Simulation summary

r2SCAN+rVV10 run on InAu₂SnBi (001) in C2/m, 8.1 Å thick (remark: doubtful: it includes the strain energy of another functional's geometry) finished: E_surf = 0.53 J/m^2
optB88-vdW run on LaPdGaAl₂ (010) in Imm2, 8.7 Å thick (remark: doubtful: it includes the strain energy of another functional's geometry) finished: E_surf = 1.25 J/m^2
r2SCAN meta-GGA run on YScCSe (112̄0) in R3m, 7.1 Å thick finished: E_surf = 1.30 J/m^2
MACE-MPA-0 (machine-learned potential) run on MoIr₂ (100) in Pnma, 9.5 Å thick finished: E_surf = 2.84 J/m^2
r2SCAN meta-GGA run on Mg₆AuBi₂ (101̄0) in P6̄2m, 6.6 Å thick finished: E_surf = 0.51 J/m^2
r2SCAN meta-GGA run on TiPtAu (001) in P4/nmm, 8.5 Å thick finished: E_surf = 1.77 J/m^2
HSE06 hybrid DFT run on CaNi2P4 in Fddd, (100) surface, 3.8 Å film (remark: doubtful: it includes the strain energy of another functional's geometry) finished: E_surf = 0.78 J/m^2
EAM (force field) run on L10 FeNi (110) in P4/mmm, 3.5 Å thick finished: E_surf = 1.72 J/m^2
r2SCAN+SOC run on Ti₃InAl₂ (110) in P4/mmm, 8.1 Å thick finished: E_surf = 1.65 J/m^2
SOGGA run on TiNb (110) in P4/mmm, 7.2 Å thick finished: E_surf = 2.31 J/m^2
HSE06 hybrid DFT run on HgZn₂S₃ (110) in P2₁, 11.4 Å thick finished: E_surf = 0.30 J/m^2
PET-OMat-S+D3(BJ) (machine-learned potential) run on GaAlS₂Se (010) in Cm, 5.6 Å thick (remark: doubtful: the cells may differ in a second way, such as a distortion that only some of them made, so their differences needn't come from the stated change) finished: E_surf = 0.66 J/m^2
HSE06 hybrid DFT run on Fr₂TlAlF₆ (110) in Fm3̄m, 6.4 Å thick finished: E_surf = 0.19 J/m^2
HSE06 hybrid DFT run on V2TiMoO8 in Immm, (010) surface, 9.8 Å film (remark: doubtful: it includes the strain energy of another functional's geometry) finished: E_surf = 0.57 J/m^2
SevenNet-0 (machine-learned potential) run on scheelite zirconium orthogermanate (101), 8.8 Å thick finished: E_surf = 1.31 J/m^2
HSE06 hybrid DFT run on Ga3PAs2 in C2221, (110) surface, 15.9 Å film finished: E_surf = 1.11 J/m^2
HSE06 hybrid DFT run on ZnAs₂ (zinc diarsenide) in P4₃2₁2, (001) surface, 14.5 Å thick finished: E_surf = 0.37 J/m^2
PET-OMat-S (machine-learned potential) run on SnTe₂ (tin ditelluride) in P3̄m1, (101̄0) surface, 11.1 Å thick finished: E_surf = 0.28 J/m^2
r2SCAN+rVV10 run on V₅Cr₄Zn (101) in P4/mmm, 5.7 Å thick finished: E_surf = 3.42 J/m^2
PET-MAD-S 1.6+D3(BJ) (machine-learned potential) run on K2PbSnAs2 in P3m1, (11-20) surface, 8.4 Å film finished: E_surf = 0.54 J/m^2
DFT-LDA run on Sc₃Zn₂Ga (112̄0) in P3̄m1, 7.0 Å thick (remark: doubtful: it includes the strain energy of another functional's geometry) finished: E_surf = 1.51 J/m^2
DFT (PBEsol) run on Sc₂Se₃ (scandium sesquiselenide) in Fddd, (010) surface, 10.7 Å thick finished: E_surf = 0.49 J/m^2
DFT (PBEsol) run on Sc₂Zn (100) in I4/mmm, 4.9 Å thick finished: E_surf = 1.45 J/m^2
HSE06 hybrid DFT run on LaVO₄ (lanthanum orthovanadate) in I4₁/a, (001) surface, 5.9 Å thick finished: E_surf = 0.58 J/m^2